| crystal | symmetry | method | Debye temperature from elastic constants [K] |
|---|---|---|---|
| tetragonal Mg2AuGaSe4 | I-42m, tetragonal | DFT-PBEsol | 200.0 |
| orthorhombic Ti5Cu | Cmmm, orthorhombic | DFT-PBEsol | 328.9 |